First-principles data

| compound | space group | theory | remark | result |
|---|---|---|---|---|
| monoclinic VSi$_{3}$C$_{4}$ | Cm | MACE-MPA-0 (machine-learned potential) | - | arithmetic mean of the Voigt and Reuss shear moduli 93.25 GPa; E$_{VRH}$ 240.0 GPa; Poisson's ratio (Hill) 0.287; longitudinal acoustic velocity (polycrystalline average) 9.456 km s⁻¹; transverse sound velocity v$_{t}$ of the polycrystalline aggregate 5.168 km s⁻¹; Debye temperature derived from elastic moduli 774.0 K |
| rhombohedral TaZrMoP$_{3}$ | R3 | PET-OMAD-S (machine-learned potential) | - | arithmetic mean of the Voigt and Reuss shear moduli 108.2 GPa; E$_{VRH}$ 270.6 GPa; elastic tensor component C$_{11}$ 251.4 GPa; elastic tensor component C$_{12}$ 104.2 GPa; elastic tensor component C$_{13}$ 146.3 GPa; elastic tensor component C$_{33}$ 385.5 GPa |
| triclinic Lu$_{5}$ScTaO$_{12}$ | P1 | MACE-MPA-0 (machine-learned potential) | - | arithmetic mean of the Voigt and Reuss shear moduli 70.81 GPa; E$_{VRH}$ 184.4 GPa; ω$_{max}$(Γ) of the simulation cell 732.1 1/cm; ΔH$_{mix}$ relative to Sc$_{6}$TaO$_{12}$ (R-3) and Lu$_{6}$TaO$_{12}$ (R-3) -0.713 meV/atom; Poisson's ratio (Hill) 0.302; longitudinal acoustic velocity (polycrystalline average) 5.299 km s⁻¹ |
| rhombohedral InAlTe$_{3}$ | R3c | PET-OMAD-S (machine-learned potential) | - | arithmetic mean of the Voigt and Reuss shear moduli 14.61 GPa; E$_{VRH}$ 40.00 GPa; elastic tensor component C$_{11}$ 78.64 GPa; elastic tensor component C$_{12}$ 45.58 GPa; elastic tensor component C$_{13}$ 34.89 GPa; elastic tensor component C$_{33}$ 72.33 GPa |
| IrSiS | P21/c | PET-MAD-S 1.6 (machine-learned potential) | - | arithmetic mean of the Voigt and Reuss shear moduli 101.1 GPa; E$_{VRH}$ 247.8 GPa; Poisson's ratio (Hill) 0.226; longitudinal acoustic velocity (polycrystalline average) 5.707 km s⁻¹; transverse sound velocity v$_{t}$ of the polycrystalline aggregate 3.397 km s⁻¹; Debye temperature derived from elastic moduli 444.9 K |
| tetragonal Ba$_{2}$Sc$_{2}$P$_{2}$C | I4/mmm | SevenNet-l3i5 (machine-learned potential) | doubtful: it relaxed to a cell whose proportions differ from the given one's by over 8% | arithmetic mean of the Voigt and Reuss shear moduli 32.13 GPa; E$_{VRH}$ 77.87 GPa; elastic tensor component C$_{11}$ 145.7 GPa; elastic tensor component C$_{12}$ 47.48 GPa; elastic tensor component C$_{13}$ 33.21 GPa; elastic tensor component C$_{33}$ 29.36 GPa |
| rhombohedral Mg$_{2}$Pb$_{2}$SnS$_{5}$ | R3m | MACE-MPA-0 (machine-learned potential) | - | arithmetic mean of the Voigt and Reuss shear moduli 27.40 GPa; E$_{VRH}$ 70.81 GPa; elastic tensor component C$_{11}$ 83.66 GPa; elastic tensor component C$_{12}$ 37.36 GPa; elastic tensor component C$_{13}$ 42.57 GPa; elastic tensor component C$_{33}$ 101.8 GPa |
| Ru2Ni | P-62m | MACE-MPA-0 (machine-learned potential) | - | arithmetic mean of the Voigt and Reuss shear moduli 128.7 GPa; E$_{VRH}$ 334.8 GPa; elastic tensor component C$_{11}$ 469.3 GPa; elastic tensor component C$_{12}$ 209.4 GPa; elastic tensor component C$_{13}$ 173.2 GPa; elastic tensor component C$_{33}$ 469.8 GPa |
| orthorhombic BaMgAl$_{2}$Si | Imm2 | PET-MAD-S 1.6 (machine-learned potential) | - | arithmetic mean of the Voigt and Reuss shear moduli 37.22 GPa; E$_{VRH}$ 90.34 GPa; Poisson's ratio (Hill) 0.214; longitudinal acoustic velocity (polycrystalline average) 5.464 km s⁻¹; transverse sound velocity v$_{t}$ of the polycrystalline aggregate 3.297 km s⁻¹; Debye temperature derived from elastic moduli 378.2 K |
| LaCuO2 | C2/m | DFT-PBEsol | - | arithmetic mean of the Voigt and Reuss shear moduli 27.08 GPa; E$_{VRH}$ 75.09 GPa; ω$_{max}$(Γ) of the simulation cell 648.3 1/cm; Poisson's ratio (Hill) 0.386; longitudinal acoustic velocity (polycrystalline average) 5.152 km s⁻¹; transverse sound velocity v$_{t}$ of the polycrystalline aggregate 2.219 km s⁻¹ |
| trigonal Co$_{3}$NiCu$_{8}$ | P-3m1 | PET-OMat-S (machine-learned potential) | - | arithmetic mean of the Voigt and Reuss shear moduli 63.54 GPa; E$_{VRH}$ 168.1 GPa; elastic tensor component C$_{11}$ 274.6 GPa; elastic tensor component C$_{12}$ 120.4 GPa; elastic tensor component C$_{13}$ 88.33 GPa; elastic tensor component C$_{33}$ 278.3 GPa |
| hexagonal Na$_{2}$LiSb | P6$_{3}$/mmc | PET-MAD-S 1.6+D3(BJ) (machine-learned potential) | - | arithmetic mean of the Voigt and Reuss shear moduli 20.03 GPa; E$_{VRH}$ 47.11 GPa; elastic tensor component C$_{11}$ 58.15 GPa; elastic tensor component C$_{12}$ 9.83 GPa; elastic tensor component C$_{13}$ 6.72 GPa; elastic tensor component C$_{33}$ 55.57 GPa |